| crystal | symmetry | case | theory | calculated bandgap [eV] | measured |
|---|---|---|---|---|---|
| GaAlBN₃ | #164 | - | HSE06 | 2.7 | - |
| ZrMoS₅ | #107 | at 2 GPa | PBE | 0.0 | - |
| Sn₃PtS₆Se₂ | #8 | at 2 GPa | GW (G0W0@PBE) | 1.3 | - |
| Sr2SnHfO6 | P4/mmm | at 8 GPa | HSE06@PBE | 5.0 | - |
| 2H-SiC | #186 | -1.2% biaxial strain in the (10-10) plane | PBE0@PBE | 3.8 | unstrained SiC (2H, P63mc): band gap 3.2 eV |
| WNbCo₆ | #123 | - | revTPSS | 0.0 | - |
| HfVO4 | Pc | -1% biaxial strain in the (001) plane | PBEsol | 0.0 | - |
| tetragonal PbTiO₃ | - | +1.2% biaxial strain in the (100) plane | revPBE | 2.0 | - |